Calculated properties

optB88-vdW gives CaAl2As2 (R-3m) a CBM effective mass of 0.34 m_e.
PBEsol+D3(BJ) predicts that CdMg3S4 (Pmm2) has an ε_s of 7.
DFT-PBEsol predicts that Mn2NiMoO6 (R3) (remark: without LO-TO splitting) has a top zone-centre optical mode of 579 cm^-1.
DFT (r2SCAN) gives TiTaNb2 (F-43m) an E_f of 0.1 eV/atom.
PET-OMat-S (machine-learned potential) gives RhScAl2S6 (R-3) a single-crystal elastic constant C44 of 49.87 GPa, a maximum zone-centre vibrational frequency of the computational cell of 370.9 cm^-1, a mixing enthalpy with respect to R-3 RhAl3S6 and R-3 RhSc3S6 of 27.24 meV per atom, a ν (Hill average) of 0.249, an isotropic aggregate V_P of 6.359 km s⁻¹ and a v_t (polycrystal) of 3.675 km s⁻¹.
DFT-PBEsol gives NbPd4 (I4/m) a lowest ω_opt(Γ) (< 0 if imaginary) of 137.7 cm^-1.
DFT (r2SCAN) predicts that KIrS2 (P-3m1) has a volume per atom of 20 A^3/atom.
DFT (r2SCAN) gives Mg2CdZnTe4 (P-4m2) (pressurized to 1.5 GPa) (remark: without LO-TO splitting) a top zone-centre optical mode of 301 cm^-1.
DFT (r2SCAN) predicts that Li2ZrO3 (C2/c) has a lowest ω_opt(Γ) (< 0 if imaginary) of 100.7 cm^-1, a Tr(κ_L)/3 at room temperature of 10.45 W/m-K and an isotropic average of the lattice thermal conductivity tensor at room temperature in the absence of isotopic disorder of 10.64 W/m-K.
PET-OMat-S (machine-learned potential) predicts that Ta4GeSn3 (Cm) (remark: without LO-TO splitting) has a top zone-centre optical mode of 211 cm^-1.
PBE0@PBE gives SiSn (P6_3mc) (pressurized to 2 GPa) a calculated direct gap E_g,dir of 1.446 eV.
PET-OMat-S+D3(BJ) (machine-learned potential) predicts that Cs2RbTlCl4 (I4/mmm) has a bulk modulus B_0 of 16 GPa.
DFT (r2SCAN) predicts that Zr3Sc3Ru2Pt4 (I4/mmm) has an E_f of -1.0 eV/atom.
DFT-PBEsol predicts that K2Ca2I5Br (Amm2) has an ε_∞ (isotropic average) of 3.644 and a long-wavelength index of refraction (isotropic average) of 1.909.
r²SCAN+D3(BJ) gives Au2N2C2SO (Pm) a hole eff. mass (directional harmonic avg.) of 0.922 m_e, a Voigt–Reuss–Hill shear modulus of 4.95 GPa, an isotropic Young's modulus in the Voigt–Reuss–Hill (VRH) scheme of 13.48 GPa and a ν (Hill average) of 0.360.
hybrid DFT (HSE06) gives AlIn3AsSb3 (Pmm2) an E_f of -0.3 eV/atom.
DFT-PBEsol predicts that Ti4InN2S (P-6m2) (remark: without LO-TO splitting) has a top zone-centre optical mode of 593 cm^-1.
optPBE-vdW predicts that SrMg2H6 (P-31m) (biaxial ε_∥ = -2.25%, (11-20) plane) has a lowest ω_opt(Γ) (< 0 if imaginary) of 93.72 cm^-1.
DFT (r2SCAN) gives Fe6InSi (P4/mmm) (remark: doubtful: it relaxed to a cell whose proportions differ from the given one's by over 8%) a volume per atom of 13 A^3/atom.
HISS gives BaIr2Ru (R3m) (in the unit cell of BaIr2Ni) a D(E) averaged from about 0.2 eV below to about 0.2 eV above E_F of 0.785 states/eV per atom and a mean Fermi velocity ⟨v_F⟩ of 3.763 10⁵ m/s.
hybrid DFT (HSE06) gives BaNa2Y (P4/mmm) (remark: doubtful: it relaxed to a cell whose proportions differ from the given one's by over 8%) a volume per atom of 41 A^3/atom.
DFT (LDA) predicts that Ta2Si3C5 (P3m1) (remark: doubtful: it includes the strain energy of another functional's geometry) has an E_f of 0.1 eV/atom.
r²SCAN+rVV10 predicts that Pt4S3Se2Te3 (P3m1) (remark: doubtful) has a D(E) averaged from about 0.4 eV below to about 0.4 eV above E_F of 0.446 states/eV per atom.
Stillinger-Weber (force field) predicts that Cd2Zn2S3Te (R3m) (biaxial ε_∥ = -3%, (0001) plane) (remark: without LO-TO splitting) has a top zone-centre optical mode of 453 cm^-1.